Within rev-vdW-DF2, CHOH adsorbed on Mo(110) precovered with 1.1 PhMe per nm² (lateral cell area: 1.75 nm²) is found to have a closest C(ads)–Mo(surf) contact of 2.14 angstrom, a closest H(ads)–Mo(surf) contact of 1.92 angstrom, an intra-adsorbate C–H bond length of 1.24 angstrom, an intra-adsorbate C–O bond length of 1.41 angstrom and an intra-adsorbate O–H bond length of 0.98 angstrom.